{"compound": "gamma AlTi", "system": "Rh substituting for Ti (RhTi), Rh doping level: 6.25%", "method": "r2SCAN meta-GGA", "length of lattice vector a [Å]": 2.808, "c-axis lattice parameter [Å]": 4.033, "average distance from the dopant site to its 12 nearest neighbors [Å]": 2.791, "ΔV_atom/V_atom [%]": -0.983}
{"compound": "AgPd4Sc3", "space_group": "R-3m", "method": "r2SCAN meta-GGA", "length of lattice vector a [Å]": 4.618, "c-axis lattice parameter [Å]": 22.40}
{"compound": "Pt2In3", "space_group": "P-3m1", "system": "Na substituting for In (6-fold site), 1 in 18", "method": "r2SCAN meta-GGA", "length of lattice vector a [Å]": 4.582, "c-axis lattice parameter [Å]": 5.544, "average distance from the dopant site to its 6 nearest neighbors [Å]": 2.898, "ΔV_atom/V_atom [%]": 0.216}
{"compound": "Be2Ru", "space_group": "P63/mmc", "method": "r2SCAN meta-GGA", "length of lattice vector a [Å]": 4.322, "c-axis lattice parameter [Å]": 7.018}
{"compound": "MoS3TaTe", "space_group": "P2/m", "method": "r²SCAN+rVV10", "length of lattice vector a [Å]": 5.798, "lattice constant b [Å]": 3.218, "c-axis lattice parameter [Å]": 13.14, "density [g/cm3]": 6.800, "avg. NN distance rNN [Å]": 2.472, "conventional unit cell angle β [degrees]": 94.16}
{"compound": "Al4Ga3N7", "space_group": "Cm", "system": "Ge substituting for Ga (GeGa) (site 1 of 3), 1 out of 6", "method": "r2SCAN meta-GGA", "length of lattice vector a [Å]": 13.67, "lattice constant b [Å]": 3.131, "c-axis lattice parameter [Å]": 7.665, "average distance from the dopant site to its 4 nearest neighbors [Å]": 1.891, "ΔV_atom/V_atom [%]": 0.296}
{"compound": "ordered CuBS1.5Se0.5", "space_group": "C2", "system": "Pd substituting for Cu (PdCu), 1 out of 8", "method": "r2SCAN meta-GGA", "length of lattice vector a [Å]": 10.39, "lattice constant b [Å]": 5.040, "c-axis lattice parameter [Å]": 5.186, "average distance from the dopant site to its 4 nearest neighbors [Å]": 2.377, "ΔV_atom/V_atom [%]": 0.983}
{"compound": "La6O12Sn", "space_group": "R-3", "method": "GGA-PBEsol", "length of lattice vector a [Å]": 10.35, "c-axis lattice parameter [Å]": 9.796}